DFT results

1. Zn2Mg2S3Se (Pmm2): PET-OMat-S (machine-learned potential) volume per atom 22.5 A^3/atom
2. MgLa2Y (P4mm): DFT (PBEsol) volume per atom 30.7 A^3/atom
3. AuCuSn (P4/nmm): DFT (PBEsol) volume per atom 17.9 A^3/atom
4. orthorhombic SrCo5P2 (#71): hybrid DFT (HSE06) volume per atom 13.0 A^3/atom
5. tetragonal MgZn2HgTe4 (#82): DFT (PBEsol) volume per atom 30.8 A^3/atom
6. Cd4Sn2Se3S5 (Pm): hybrid DFT (HSE06) volume per atom 28.3 A^3/atom
7. Ti2ZnO (Cmcm): MACE-MPA-0 (machine-learned potential) volume per atom 12.6 A^3/atom
8. rhombohedral Ta2Nb5Co6 (#166): MACE-MPA-0 (machine-learned potential) volume per atom 14.5 A^3/atom